Simulation summary

Compound & Space group & Case & Functional & Remark & Energy of formation [eV/atom] \\
\hline
tetragonal Ta$_2$W$_2$Cu & I4/mmm & - & optB88-vdW & doubtful: it includes the strain energy of another functional's geometry & 0.06 \\
monoclinic Li$_2$AgTaSeS$_3$ & Cm & 50% unlike-species pairs, Cm ordering & GGA-PBEsol & - & -0.70 \\
trigonal Cd$_2$Zn$_4$Se$_3$Te$_3$ & P3m1 & - & GGA-PBEsol & - & -0.47 \\
hexagonal BaHgBi & P6$_3$/mmc & - & WC & - & -0.77 \\
triclinic C$_{28}$H$_{14}$I$_2$N$_4$ & P$\bar{1}$ & - & PET-MAD-S 1.6+D3(BJ) (machine-learned potential) & doubtful: it relaxed to a cell whose proportions differ from the given one's by over 8% & 0.07 \\
trigonal Ba$_2$SrS$_3$ & P$\bar{3}$m1 & - & HSE & - & -2.29 \\
GaBAs2 & P-4m2 & - & MACE-MPA-0 (machine-learned potential) & - & 0.00 \\
orthorhombic Hf$_3$NiC & Cmcm & - & WC & doubtful: it includes the strain energy of another functional's geometry & -0.66 \\
CdBi2O6 & P-31m & - & LAK & - & -1.04 \\
tetragonal Ag$_2$AuAl & P4/mmm & - & RPA@r2SCAN & - & -0.04 \\
trigonal Ba$_2$MgS$_3$ & P$\bar{3}$m1 & - & GGA-PBEsol & - & -1.82 \\
orthorhombic Ag$_2$NiCuAl$_6$ & Amm2 & - & PET-OMat-S (machine-learned potential) & - & -0.08 \\